Compound  Space group  System  Theory  BEEF-vdW carbon adsorption energy E_ads [eV]  CH₃ adsorption energy (BEEF-vdW) [eV]  Difference in adsorption energies (C minus CH₃) at the BEEF-vdW level [eV]
HfZr₂Ni₄Sb₄  I4̄2m  (101) surface  BEEF-vdW, on RPBE's structures  1.91  -0.14  2.05